Computed values

formula  symmetry  method  net moment [μB per atom]
MgClF  #129  r2SCAN  0.00
CeNiZn  #189  r2SCAN  0.15
Zn$_3$MnS$_4$  #121  r2SCAN  0.00
NaZnSi$_3$  #107  r2SCAN  0.00
RuMoCl$_6$  #146  r2SCAN+U  0.00
CsMn$_2$Be$_2$As$_3$  #51  r2SCAN+rVV10  0.00
LiSc2Ir  Fm-3m  PBE  0.00
Ge$_2$AsP$_3$  #62  r2SCAN  0.00